HSE06 gives La2Co3Ge (R-3m, rhombohedral) a computed band gap of 0.00 eV.
GLLB-SC predicts that MgCd3Te4 (P3m1) (+2% uniaxial strain along [1-100]) has a computed band gap of 1.72 eV.